Calculated properties

formula  space group  system  theory  remark  result
S3SeZn4  P-4m2  at 16 GPa  CHGNet 0.3.0 (machine-learned potential)  -  lowest q = 0 optical phonon frequency ν_opt (minus sign if imaginary) 60.01 cm^-1
Sc3SeTe2  P-3m1  -4.5% uniaxial strain along [0001], other dimensions held  DFT (PBEsol)  -  lowest q = 0 optical phonon frequency ν_opt (minus sign if imaginary) 109.9 cm^-1
purple plague (Al2Au)  Fm-3m  -  DFT (LDA)  -  lowest q = 0 optical phonon frequency ν_opt (minus sign if imaginary) 233.8 cm^-1
In3Nb5  Cmmm  -  hybrid DFT (HSE06)  -  lowest q = 0 optical phonon frequency ν_opt (minus sign if imaginary) 110.3 cm^-1
BeSTe2Zn2  P63mc  -1.5% biaxial strain in the (11-20) plane  DFT (r2SCAN)  -  lowest q = 0 optical phonon frequency ν_opt (minus sign if imaginary) 29.48 cm^-1
NaInTe2  P-4m2  -  DFT (PBEsol)  -  lowest q = 0 optical phonon frequency ν_opt (minus sign if imaginary) 30.28 cm^-1
AuCu2Y3  P4/mmm  -  DFT (PBEsol)  -  lowest q = 0 optical phonon frequency ν_opt (minus sign if imaginary) 58.92 cm^-1; ab-plane electron-phonon resistivity at 300 K 22.65 μΩ cm; phonon-limited resistivity along the c axis at 300 K 28.80 μΩ cm; total EPC strength λ 0.444; electron mean free path λ (300 K) 5.485 nm
FeGe2  I4/mcm  -  hybrid DFT (HSE06)  doubtful  lowest q = 0 optical phonon frequency ν_opt (minus sign if imaginary) 125.1 cm^-1
β-Sn  I41/amd  +1% uniaxial strain along [001]  hybrid DFT (HSE06)  -  lowest q = 0 optical phonon frequency ν_opt (minus sign if imaginary) 48.60 cm^-1
BiGaInN  Pmn21  -  PET-OMat-S (machine-learned potential)  -  lowest q = 0 optical phonon frequency ν_opt (minus sign if imaginary) 37.35 cm^-1
CuCd2AlS4  I-4  -  PET-OMAD-S (machine-learned potential)  -  lowest q = 0 optical phonon frequency ν_opt (minus sign if imaginary) 62.01 cm^-1
CGe6Si  R3m  -1% uniaxial strain along [0001]  MACE-MPA-0 (machine-learned potential)  -  lowest q = 0 optical phonon frequency ν_opt (minus sign if imaginary) 48.33 cm^-1
MgMoN2  P63/mmc  +2.4% biaxial strain in the (11-20) plane  DFT (PBEsol)  -  lowest q = 0 optical phonon frequency ν_opt (minus sign if imaginary) 108.0 cm^-1; average κL at 300 K 40.82 W m⁻¹ K⁻¹; κph(300 K) perpendicular to the c axis 50.95 W m⁻¹ K⁻¹; phonon thermal conductivity along the c-axis at 300 K 20.57 W m⁻¹ K⁻¹; direction-averaged lattice contribution to the thermal conductivity at 300 K with every element isotopically pure 47.28 W m⁻¹ K⁻¹
CsNa2Bi  Fm-3m  -  DFT (PBEsol)  -  lowest q = 0 optical phonon frequency ν_opt (minus sign if imaginary) 51.29 cm^-1
MgSe2  R-3m  +1.2% biaxial strain in the (0001) plane  DFT (PBEsol)  -  lowest q = 0 optical phonon frequency ν_opt (minus sign if imaginary) 82.02 cm^-1
Mg3Te5Zn2  I-4m2  +0.75% uniaxial strain along [001]  DFT (PBEsol)  -  lowest q = 0 optical phonon frequency ν_opt (minus sign if imaginary) 31.62 cm^-1; average high-frequency dielectric constant 6.819; direction-averaged n(0) 2.611; optical anisotropy Δn (ne − no) -0.036
CGe3Pb2  Cm  at 2 GPa  DFT (PBEsol)  -  lowest q = 0 optical phonon frequency ν_opt (minus sign if imaginary) 34.46 cm^-1
B2 RuSi  -  -1.2% uniaxial strain along [111]  DFT (PBEsol)  -  lowest q = 0 optical phonon frequency ν_opt (minus sign if imaginary) 228.7 cm^-1
S2Se4Sn3  Cm  +1.5% biaxial strain in the (001) plane  rVV10  -  lowest q = 0 optical phonon frequency ν_opt (minus sign if imaginary) 47.02 cm^-1
LaSi3  Pmmn  -  DFT (PBEsol)  -  lowest q = 0 optical phonon frequency ν_opt (minus sign if imaginary) 87.54 cm^-1
AgKSe  P4/nmm  -  DFT (PBEsol)  -  lowest q = 0 optical phonon frequency ν_opt (minus sign if imaginary) 43.40 cm^-1
AuLiPd6Pt4  I4/mmm  -  DFT (r2SCAN)  -  lowest q = 0 optical phonon frequency ν_opt (minus sign if imaginary) 54.28 cm^-1
MgZr3  I4/mmm  +1.5% biaxial strain in the (001) plane, other dimensions held  hybrid DFT (HSE06)  -  lowest q = 0 optical phonon frequency ν_opt (minus sign if imaginary) 59.58 cm^-1
AlGa4P6Sc  P3m1  -  DFT (PBEsol)  -  lowest q = 0 optical phonon frequency ν_opt (minus sign if imaginary) 18.11 cm^-1; average high-frequency dielectric constant 10.34; direction-averaged n(0) 3.216; optical anisotropy Δn (ne − no) 0.017